With transition-state theory on optB88-vdW//r2SCAN+rVV10, we obtain for RuO4 adsorbed on a full inhibitor layer of butanoic acid (bound by nPrCOOH + OH* → C4H7O2* + H2O; 0.7 per nm²) on SiOCH, modeled as methylated amorphous SiO₂ with 2.8 Si-CH₃ and 1.4 OH per nm² (1.45 nm² supercell, gas pressure 10 Pa) (remark: not checked against measurements; one patch of a glass that a learned potential made; the slab may have a lower form; with estimated vibrations) a log10 of the equilibrium fractional coverage by the intact molecule, ignoring reactions (250 °C) of -7.9. With transition-state theory on optB88-vdW//r2SCAN+rVV10, we obtain for MoO2Cl2 adsorbed on a full inhibitor layer of butanal (bound by butanal → C4H7O* + ½ H2; 4.0 per nm²), less one molecule per cell, on bare W(110) (1.48 nm² cell, gas at 10 Pa) (remark: not checked against measurements; with estimated vibrations) a log10 of the equilibrium fractional coverage by the intact molecule, ignoring reactions (400 °C) of 0.0. With transition-state theory on optB88-vdW//r2SCAN+rVV10, we obtain for MoCl5 adsorbed on a full inhibitor layer of 1-hexyne (bound by BuCCH → C6H9* + ½ H2; 5.6 per nm²), less one molecule per cell, on bare TiN(100) slab (1.78 nm² supercell, gas pressure 10 Pa) (remark: not checked against measurements; the adsorbed precursor is ionized, so this holds only at about one per cell; with estimated vibrations) a log10 of the equilibrium fractional coverage by the intact molecule, ignoring reactions (400 °C) of -1.9. Calculations on (cyclopentadienyl)trimethoxohafnium adsorbed on amorphous Si₃N₄ with 4.3×10¹⁴ cm⁻² NH₂ and 4.3×10¹⁴ cm⁻² NH (1.16 nm² supercell, gas pressure 10 Pa) with transition-state theory on HSE06-D3(BJ)//r2SCAN+rVV10 (remark: not checked against measurements; one patch of a glass that a learned potential made; the slab has a lower form) yield a log10 of the equilibrium fractional coverage by the intact molecule, ignoring reactions (250 °C) of -6.7. Calculations on bis(ethylcyclopentadienyl)ruthenium adsorbed on a full inhibitor layer of methanethiol (bound by MeSH → CH3S* + ½ H2; 6.3 per nm²) on clean ruthenium (0001) surface (1.57 nm² supercell, gas pressure 10 Pa) with transition-state theory on r2SCAN+rVV10 (remark: not checked against measurements; with estimated vibrations) yield a log10 of the equilibrium fractional coverage by the intact molecule, ignoring reactions (250 °C) of -8.6. Calculations on butyl(dimethylamino)dimethylsilane adsorbed on amorphous Al₂O₃ with 7.2 OH/nm² (2.22 nm² supercell, gas pressure 10 Pa) with transition-state theory on rev-vdW-DF2//r2SCAN+rVV10 (remark: not checked against measurements; one patch of a glass that a learned potential made; the slab has a lower form) yield a log10 of the equilibrium fractional coverage by the intact molecule, ignoring reactions (250 °C) of -6.2. With transition-state theory on r2SCAN+rVV10, we obtain for tricarbonyl(trimethylenemethane)ruthenium adsorbed on a full inhibitor layer of (dimethylamino)trimethylsilane (bound by SiMe3(NMe2) + H* → SiC3H9* + C2H7N; 3.0 per nm²), less one molecule per cell, on hydroxylated monoclinic ZrO₂(1̄11) with 4.5 bridging OH nm⁻² (1.33 nm² supercell, gas pressure 10 Pa) (remark: not checked against measurements; with estimated vibrations) a log10 of the equilibrium fractional coverage by the intact molecule, ignoring reactions (250 °C) of -5.6. Calculations on MoCl5 adsorbed on a full inhibitor layer of diethyl disulfide (bound by Et2S2 → 2 C2H5S*; 2.6 per nm²) on clean molybdenum (110) surface (1.54 nm² supercell, gas pressure 10 Pa) with transition-state theory on r2SCAN+rVV10 (remark: not checked against measurements; the adsorbed precursor is ionized, so this holds only at about one per cell; with estimated vibrations) yield a log10 of the equilibrium fractional coverage by the intact molecule, ignoring reactions (400 °C) of 0.0. With transition-state theory on r2SCAN+rVV10, we obtain for tricarbonyl(trimethylenemethane)ruthenium adsorbed on a full inhibitor layer of butanethiol (bound by BuSH → C4H9S* + ½ H2; 6.1 per nm²), less one molecule per cell, on clean copper (111) surface (1.48 nm² supercell, gas pressure 10 Pa) (remark: not checked against measurements; with estimated vibrations) a log10 of the equilibrium fractional coverage by the intact molecule, ignoring reactions (250 °C) of -9.1. Calculations on Hf(NO3)4 adsorbed on W native oxide, modeled as a-WO₃ with 4.1 OH/nm² (1.46 nm² supercell, gas pressure 10 Pa) with transition-state theory on rev-vdW-DF2//r2SCAN+rVV10 (remark: not checked against measurements; one patch of a glass that a learned potential made) yield a log10 of the equilibrium fractional coverage by the intact molecule, ignoring reactions (250 °C) of -5.0. With transition-state theory on r2SCAN+rVV10, we obtain for MoCl5 adsorbed on a full inhibitor layer of (dimethylamino)trimethylsilane (bound by SiMe3(NMe2) + H* → SiC3H9* + C2H7N; 2.5 per nm²), less one molecule per cell, on NH₂/OH/NH-terminated amorphous Si₂N₂O (1.7, 3.4 and 3.4 groups/nm², respectively) (1.18 nm² supercell, gas pressure 10 Pa) (remark: not checked against measurements; one patch of a glass that a learned potential made; the slab has a lower form; with estimated vibrations) a log10 of the equilibrium fractional coverage by the intact molecule, ignoring reactions (400 °C) of -8.1. Calculations on HfCl4 adsorbed on a full inhibitor layer of (dimethylamino)trimethylsilane (bound by SiMe3(NMe2) + H* → SiC3H9* + C2H7N; 3.4 per nm²), less one molecule per cell, on amorphous TiO2 with 4.1 OH per nm² (1.46 nm² cell, gas at 10 Pa) with transition-state theory on optB88-vdW//r2SCAN+rVV10 (remark: not checked against measurements; one patch of a glass that a learned potential made; with estimated vibrations) yield a log10 of the equilibrium fractional coverage by the intact molecule, ignoring reactions (250 °C) of 0.0.